Q: What does rVV10 give for a neutral S vacancy in Mo2SSe2Te (P-6m2) (36-atom cell) (remark: doubtful)?
A: The total spin magnetic moment of the cell is 0.241 μB and the largest single-site spin moment (m_max) is 0.057 μB.

Q: What does HSE give for a neutral H interstitial in Co3PdN (Pm-3m) (35-atom cell) (remark: doubtful: the cells may be in different spin or electronic states, so their differences needn't come from the stated change)?
A: The total spin magnetic moment of the cell is 41.04 μB and the largest single-site spin moment (m_max) is 2.019 μB.

Task: estimate the r²SCAN result for Re incorporated on the Zr sublattice (Re(Zr)) in cubic zirconium(IV) nitride (1-in-12 replacement).
Answer: total spin magnetic moment of the cell 1 μB and largest single-site spin moment (m_max) 0.425 μB

Task: estimate the LDA result for Nb incorporated on the Zn sublattice (Nb(Zn)) in hexagonal zinc telluride (P6₃mc) (1-in-18 replacement) (remark: doubtful: the moment doesn't fit the electron count, so bands are partly filled on this k-mesh).
Answer: total spin magnetic moment of the cell 2.753 μB and largest single-site spin moment (m_max) 1.796 μB

Q: What does BEEF-vdW give for Te substituting for Br in LiBr (P42/mnm) (1 in 16)?
A: The total spin magnetic moment of the cell is 0.999 μB and the largest single-site spin moment (m_max) is 0.433 μB.

Q: What does r²SCAN+D3(BJ) give for Sn incorporated on the W sublattice (Sn(W)) (6-fold site) in triclinic La₂O₉W₂ (1-in-4 replacement)?
A: The total spin magnetic moment of the cell is 2 μB and the largest single-site spin moment (m_max) is 0.644 μB.

Task: estimate the optPBE-vdW result for a neutral P vacancy defect (v(P)) (site 5 of 5) in AlAs₂Ga₆P₅ (Cm) (supercell of 42 atoms).
Answer: total spin magnetic moment of the cell 0.989 μB and largest single-site spin moment (m_max) 0.159 μB

Task: estimate the LDA result for Cd incorporated on the B sublattice (Cd(B)) in magnesium boron nitride (P4/mmm) (1-in-4 replacement) (remark: doubtful: a missing or small moment may come from starting with too little spin, or none).
Answer: total spin magnetic moment of the cell 0.000 μB and largest single-site spin moment (m_max) 0.000 μB

Q: What does LDA give for Br incorporated on the O sublattice (Br(O)) (site 3 of 4) in monocalcium aluminate (P2₁/m) (1-in-16 replacement)?
A: The total spin magnetic moment of the cell is 1 μB and the largest single-site spin moment (m_max) is 0.231 μB.

Task: estimate the HLE17 result for Ru incorporated on the Ca sublattice (Ru(Ca)) in calcium tungsten oxide (I4₁/a) (25% Ru-doped) (remark: doubtful: the run may have ended in a false, metastable or unconverged electronic or spin state).
Answer: total spin magnetic moment of the cell 0.000 μB and largest single-site spin moment (m_max) 0.035 μB

Q: What does LDA give for Nb substituting for Hf (next to 4 Se and 2 Te) in Hf3ZrSe5Te3 (P1) (1 in 6) (remark: doubtful)?
A: The total spin magnetic moment of the cell is 0.296 μB and the largest single-site spin moment (m_max) is 0.176 μB.

Q: What does LMBJ give for Be incorporated on the Ni sublattice (Be(Ni)) in nickel(II) orthosilicate (Fd3̄m) (25% Be-doped)?
A: The total spin magnetic moment of the cell is 6 μB and the largest single-site spin moment (m_max) is 1.800 μB.

Task: estimate the r²SCAN+rVV10 result for Sb substituting for Te (next to 3 Ge and 2 La) in LaAgGeTe3 (P21/m) (1 in 12) (remark: doubtful: the moment doesn't fit the electron count, so bands are partly filled on this k-mesh).
Answer: total spin magnetic moment of the cell 0.853 μB and largest single-site spin moment (m_max) 0.195 μB

Task: estimate the PBEsol+U result for Cd incorporated on the Ta sublattice (Cd(Ta)) in fergusonite yttrium tantalate (C2/c) (1-in-4 replacement).
Answer: total spin magnetic moment of the cell 3 μB and largest single-site spin moment (m_max) 0.663 μB

Task: estimate the rMS-RPBEl result for a neutral Al-on-Sb antisite defect (Al(Sb)) in ordered AlP₀.₈Sb₀.₂ (I4̄) (supercell of 40 atoms).
Answer: total spin magnetic moment of the cell 1.997 μB and largest single-site spin moment (m_max) 0.165 μB

Q: What does r²SCAN give for a neutral Br vacancy (site 1 of 2) in Na2PbMnBr6 (R3) (30-atom cell)?
A: The total spin magnetic moment of the cell is 14 μB and the largest single-site spin moment (m_max) is 4.609 μB.

Task: estimate the r²SCAN result for a neutral Sr self-interstitial (Srᵢ) in Sr₃MoO₆ (strontium molybdenum oxide) (R3̄) (supercell of 40 atoms).
Answer: total spin magnetic moment of the cell 2 μB and largest single-site spin moment (m_max) 0.546 μB

Task: estimate the HSE result for a neutral Al vacancy defect (v(Al)) in a sheet of AlClS (supercell of 36 atoms) (remark: doubtful).
Answer: total spin magnetic moment of the cell 3 μB

Q: What does PBEsol+U give for a neutral O vacancy defect (v(O)) (site 4 of 4) in Ag₃MnO₈P₂ (P1̄) (supercell of 42 atoms)?
A: The total spin magnetic moment of the cell is 12 μB and the largest single-site spin moment (m_max) is 3.889 μB.

Q: What does r²SCAN give for Ge substituting for W in 2H-WTe2 (P63/mmc) (1 in 8) (remark: doubtful: the moment doesn't fit the electron count, so bands are partly filled on this k-mesh)?
A: The total spin magnetic moment of the cell is 1.548 μB and the largest single-site spin moment (m_max) is 0.303 μB.

Task: estimate the HSE12s result for As incorporated on the Pt sublattice (As(Pt)) (site 2 of 2) in TiAl3-type Pt₃V (1-in-24 replacement) (remark: doubtful).
Answer: total spin magnetic moment of the cell 14.36 μB

Task: estimate the r²SCAN result for Rb incorporated on the Sr sublattice (Rb(Sr)) in strontium orthostannate (Cmce) (1-in-8 replacement).
Answer: total spin magnetic moment of the cell 1 μB and largest single-site spin moment (m_max) 0.567 μB

Q: What does r²SCAN+rVV10 give for a neutral As vacancy defect (v(As)) (site 3 of 4) in As₆GaIn₇P₂ (Pmm2) (supercell of 32 atoms) (remark: doubtful: the moment doesn't fit the electron count, so bands are partly filled on this k-mesh)?
A: The total spin magnetic moment of the cell is 0.519 μB and the largest single-site spin moment (m_max) is 0.060 μB.

Q: What does r²SCAN+D3(BJ) give for a neutral Mg vacancy defect (v(Mg)) (site 2 of 2) in Mg₂SSe₄Zn₃ (R3m) (supercell of 40 atoms) (remark: doubtful: the moment doesn't fit the electron count, so bands are partly filled on this k-mesh)?
A: The total spin magnetic moment of the cell is 1.669 μB and the largest single-site spin moment (m_max) is 0.300 μB.

Task: estimate the HSE12 result for a neutral Se vacancy defect (Va(Se)) (site 6 of 7) in Pt₂SSe₇V₂ (Pm) (supercell of 24 atoms).
Answer: total spin magnetic moment of the cell 2 μB and largest single-site spin moment (m_max) 1.336 μB

Q: What does GAM give for Mn incorporated on the Mg sublattice (Mn(Mg)) in magnesium cyanamide (R3̄m) (1-in-8 replacement)?
A: The total spin magnetic moment of the cell is 5.002 μB and the largest single-site spin moment (m_max) is 4.521 μB.

Task: estimate the mBEEF result for a neutral Ga vacancy defect (v(Ga)) (site 1 of 2) in Ga₂AlN₃ (gallium aluminum nitride) (Cc) (supercell of 36 atoms).
Answer: total spin magnetic moment of the cell 3 μB and largest single-site spin moment (m_max) 0.511 μB

Task: estimate the r²SCAN result for Mo substituting for Sb in KB2SbO6 (R-3) (1 in 4).
Answer: total spin magnetic moment of the cell 1 μB and largest single-site spin moment (m_max) 0.632 μB

Q: What does optB86b-vdW+U give for Sn substituting for Ir in Ca4IrO6 (R-3c) (1 in 4)?
A: The total spin magnetic moment of the cell is 3.001 μB and the largest single-site spin moment (m_max) is 0.639 μB.

Q: What does rMS-RPBEl give for Se incorporated on the Ti sublattice (Se(Ti)) in ilmenite nickel titanium oxide (R3̄) (1-in-8 replacement) (remark: not the ground state)?
A: The total spin magnetic moment of the cell is 16 μB and the largest single-site spin moment (m_max) is 1.637 μB.

Q: What does MS-PBEl give for H substituting for O in BeO (P42/mnm) (1 in 32)?
A: The total spin magnetic moment of the cell is 1 μB and the largest single-site spin moment (m_max) is 0.156 μB.

Q: What does HLE16 give for W incorporated on the Cu sublattice (W(Cu)) in delafossite copper(I) aluminate (R3̄m) (1-in-16 replacement)?
A: The total spin magnetic moment of the cell is 5.002 μB and the largest single-site spin moment (m_max) is 3.554 μB.